According to B2GP-PLYP-D3(BJ)//ωB97X-D3(BJ), H atom elimination from PbH4 upon gas-phase electron capture to leave the PbH3⁻ anion (remark: not checked against measurements) has an Eth (thermochemical, 0 K) of 0.58 eV.